Computed values

parallel bilayer of BN in Ab Ab stacking, 1 GPa out-of-plane compression, bottom-to-top site notation, anions capitalized by DFT-LDA (remark: not checked against measurements) -> energy (enthalpy) relative to Ab Bc stacking 37.55 meV per unit cell, perpendicular distance between facing atomic planes of neighbouring layers 3.446 Å